First-principles data

r2SCAN predicts that a neutral Ca vacancy (site 2 of 2) in Ca4SrS5 (space group C2/m) (30-site supercell, all Δμ = 0 relative to the elemental phases) has a formation energy of 8.15 eV.

HISS gives the (101) Al2CuCoRu2 surface (space group P4/mmm) (slab thickness = 8.3 Å) a density of states within about 0.2 eV of the Fermi level of 0.478 states/eV per atom.